Simulation summary

compound; symmetry; method; result
BiIn2Se3I; R3m; r2SCAN with spin-orbit coupling; "proportion of conduction band edge spin polarization along one axis, r2SCAN meta-GGA 50 %; CBM spin splitting (r2SCAN) 231 meV; r²SCAN VB-edge uniaxial spin fraction 50 %; VBM spin splitting (r2SCAN) 59 meV; r²SCAN linear spin-splitting constant α_CBM 2.23 eV Å"
I2 La1 O2 Sb1; Cm; r2SCAN with spin-orbit coupling; "proportion of conduction band edge spin polarization along one axis, r2SCAN meta-GGA 63 %; CBM spin splitting (r2SCAN) 23 meV; VBM spin splitting (r2SCAN) 123 meV; r²SCAN linear spin-splitting constant α_CBM 0.43 eV Å; valley splitting Δv of the valence band edge at the r²SCAN level 123 meV"
Hf1 Rb3 S2 Sb1; Cm; r2SCAN with spin-orbit coupling; "proportion of conduction band edge spin polarization along one axis, r2SCAN meta-GGA 100 %; CBM spin splitting (r2SCAN) 27 meV; r²SCAN VB-edge uniaxial spin fraction 100 %; VBM spin splitting (r2SCAN) 45 meV; Rashba coupling strength αR at the bottom of the conduction band in r2SCAN 0.85 eV Å"
SrGaGeH; P3m1; r2SCAN with spin-orbit coupling; "proportion of conduction band edge spin polarization along one axis, r2SCAN meta-GGA 50 %; valley splitting Δv of the valence band edge at the r²SCAN level 0.000 meV"
Hg2 Si1 Te4; I-4; r2SCAN with spin-orbit coupling; "proportion of conduction band edge spin polarization along one axis, r2SCAN meta-GGA 50 %; CBM spin splitting (r2SCAN) 2 meV; VBM spin splitting (r2SCAN) 1 meV; spin-orbit split-off energy ΔSO (r2SCAN) 0.752 eV; r²SCAN linear spin-splitting constant α_CBM 0.31 eV Å"
HgInAlS4; I-4; r2SCAN with spin-orbit coupling; "proportion of conduction band edge spin polarization along one axis, r2SCAN meta-GGA 50 %; CBM spin splitting (r2SCAN) 0.000 meV; r²SCAN VB-edge uniaxial spin fraction 95 %; VBM spin splitting (r2SCAN) 8 meV; r²SCAN linear spin-splitting constant α_CBM 0.06 eV Å"
Hf1 O6 Pb2 Sn1; R3; r2SCAN with spin-orbit coupling; "proportion of conduction band edge spin polarization along one axis, r2SCAN meta-GGA 74 %; CBM spin splitting (r2SCAN) 11 meV; r²SCAN VB-edge uniaxial spin fraction 87 %; VBM spin splitting (r2SCAN) 4 meV; Rashba coupling strength αR at the bottom of the conduction band in r2SCAN 0.28 eV Å"
Cs1 Te1 Tl1; R3m; r2SCAN with spin-orbit coupling; "proportion of conduction band edge spin polarization along one axis, r2SCAN meta-GGA 50 %; CBM spin splitting (r2SCAN) 144 meV; VBM spin splitting (r2SCAN) 295 meV; Rashba coupling strength αR at the bottom of the conduction band in r2SCAN 1.28 eV Å; valley splitting Δv of the valence band edge at the r²SCAN level 295 meV"
F1 Pb1 S1 Tl1; R3m; r2SCAN with spin-orbit coupling; "proportion of conduction band edge spin polarization along one axis, r2SCAN meta-GGA 86 %; CBM spin splitting (r2SCAN) 14 meV; r²SCAN VB-edge uniaxial spin fraction 50 %; VBM spin splitting (r2SCAN) 3 meV; Rashba coupling strength αR at the bottom of the conduction band in r2SCAN 0.34 eV Å"
AuCN; P6mm; r2SCAN with spin-orbit coupling; "proportion of conduction band edge spin polarization along one axis, r2SCAN meta-GGA 100 %; CBM spin splitting (r2SCAN) 26 meV; r²SCAN VB-edge uniaxial spin fraction 100 %; VBM spin splitting (r2SCAN) 5 meV; Rashba coupling strength αR at the bottom of the conduction band in r2SCAN 0.93 eV Å"
K2HgI4; P-4m2; r2SCAN with spin-orbit coupling; "proportion of conduction band edge spin polarization along one axis, r2SCAN meta-GGA 50 %; CBM spin splitting (r2SCAN) 19 meV; VBM spin splitting (r2SCAN) 0.000 meV; r²SCAN linear spin-splitting constant α_CBM 0.44 eV Å; VBM k-linear spin-splitting strength (r2SCAN+SOC) 0.02 eV Å"
Cu2 F8 Hg1; I422; r2SCAN with spin-orbit coupling; "proportion of conduction band edge spin polarization along one axis, r2SCAN meta-GGA 100 %; CBM spin splitting (r2SCAN) 8 meV; r²SCAN VB-edge uniaxial spin fraction 100 %; VBM spin splitting (r2SCAN) 146 meV; Rashba coupling strength αR at the bottom of the conduction band in r2SCAN 0.15 eV Å"